We ran rev-vdW-DF2 on the reaction SiN(CH3)2* → N(CH3)2* + Si* on Si/Ti-terminated C54-TiSi2(131) (axes a < b < c) and found that its nitrogen-silicon distance in the activated complex (bond being broken) is 2.57 Å, its magnitude of the imaginary vibrational wavenumber at the saddle point, slab kept rigid is 131 cm⁻¹, its q_ads(TS), net Bader charge is -0.41 e and its zero-point energy correction to the forward activation energy is -0.05 eV. We ran rev-vdW-DF2 on SiCl2N(CH3)2* → N(CH3)2* + SiCl2* over Ni-terminated δ-Ni2Si (100) (b < a < c) and found that its nitrogen-silicon distance in the activated complex (bond being broken) is 3.15 Å, its magnitude of the imaginary vibrational wavenumber at the saddle point, slab kept rigid is 157 cm⁻¹, its q_ads(TS), net Bader charge is -0.14 e and its zero-point energy correction to the forward activation energy is -0.13 eV.